Computed values

HSE06 predicts that HfVPtS6 (Cm) has a net magnetization of 0.1 Bohr magnetons per atom.
HSE06 gives the lanthanum palladium gallium silicide La2Pd4Ga3Si (#115) a K_0 of 109 GPa.
r²SCAN predicts that In4SbTe3S (#8) has an E_form of -0.4 eV atom⁻¹.
r²SCAN predicts that the platinum lead germanide Pt10PbGe (#47) has a near-Fermi-level density of states (DOS, window half-width ≈ 0.4 eV) of 0.773 states/eV per atom, a polycrystalline shear modulus in the Voigt-Reuss-Hill approximation of 40.46 GPa, a Hill-averaged Young's modulus of 114.5 GPa, a ν (Hill average) of 0.415, a polycrystalline longitudinal elastic wave velocity v_l of 3.777 km s⁻¹ and a transverse acoustic velocity v_T in polycrystalline form of 1.442 km s⁻¹.
r²SCAN predicts that the lithium silver iodide Li3AgI4 (#7) has an average volume per atom of 34 Å^3/atom.
PBEsol predicts that Zr4NO (Pmmm) has a calculated bandgap of 0.0 eV.
r²SCAN predicts that the lanthanum vanadium copper oxide LaV4Cu3O12 (#12) has a net magnetization of 0.1 Bohr magnetons per atom.
PET-MAD-S 1.6 (machine-learned potential) gives BeHg3Se2Te2 (#25) a K_0 of 47 GPa.